Calculated properties

HSE06 hybrid DFT gives O3 Sb1 Y1 (P2_1/c, no. 14) a calculated lowest direct bandgap of 3.12 eV.